DFT results

[r²SCAN] a-InGaZnO4 cooled at a rate of 270 × 10¹² K/s, In atom (bonded to 6 O; 2.74 Å from the defect) at interstitial H (charge -1; as a hydroxyl; nearest metals Zn at 2.3 Å, In at 2.5 Å, In at 2.6 Å, In at 2.7 Å and In at 2.9 Å) (remark: not checked against measurements; a learned potential made the glass; metals trap two of the electrons, and in HSE06 such forms are almost never as stable as charge +1; without the cell's charged background, about 0.2 eV higher per unit of positive charge; with the core hole its sign may differ): In 1s XPS binding energy shift (initial-state approximation) referenced to the mean of all In sites in the defect-free film = 0.25 eV, initial-state In 1s core-level binding energy shift relative to the same atom in the defect-free structure = 0.10 eV